Simulation summary

* orthorhombic Ba2LaO3 (space group Immm): phonons alone in r2SCAN, at 300 K electron λ_mfp (300 K, r2SCAN, any SOC correction applied) 6.5 nm, intrinsic (phonon-limited) resistivity ρe-ph at T = 300 K (r²SCAN plus SOC correction, if any) 34.42 micro-ohm cm
* As2Te2Se (space group R-3m), temperature: 600, carriers: holes, doping: 19: r²SCAN polar optical phonon scattering rate of holes in the pure crystal at 600 K 86.4 per ps, hole deformation potential Ξh 2.8 eV, ε∞ (AMSET input) 32.9
* triclinic GaTiOF5 (space group P1): HSE theoretical smallest direct gap 5.99 eV
* Sc3Co2Ga9 (space group Immm): r²SCAN magnetization M 0.00 Bohr magnetons per atom
* K2HgSnSe4 (space group I-42m): strained cells' stresses (r2SCAN+rVV10) longitudinal modulus CL as entered in AMSET 46 GPa
* trigonal Ti6N(2-1-11) slab (space group P-31m): r²SCAN surface energy γ 2.12 J/m2
* orthorhombic YAl (space group Cmcm): r²SCAN E_f -0.47 eV atom⁻¹
* PrCu2Sn2 (space group P4/nmm): Meep, on r2SCAN extinction ratio of the wire-grid polariser at a wavelength of 193 nm 14.5 dB, wire-grid polarizer transmittance at 193 nm 30 %
* Li3MgGe (space group Cmcm): r2SCAN+rVV10 magnetization M 0.00 Bohr magnetons per atom
* monoclinic chromium(III) metaphosphate (space group Cc): r2SCAN+U frequency of the lowest Γ-point optical mode 85 cm⁻¹
* triclinic Sr2La2MgTi3O12 (space group P1): HSE theoretical band gap with SOC 3.59 eV
* zinc-blende beryllium polonide: DD-RSH-CAM with spin-orbit coupling theoretical band-gap energy 1.57 eV